[r2SCAN] InGa3N4 in Cm, #8: mean linear thermal expansion at 300 K = 4.0 ppm/K, mean linear thermal expansion from 300 to 1000 K = 5.5 ppm/K, fully quasi harmonic thermal expansion at 300 K = 4.1 ppm/K, mean Gruneisen parameter at 300 K = 0.85, thermal pressure at 300 K = 2.1 MPa/K, zero point swelling = 0.67 % of volume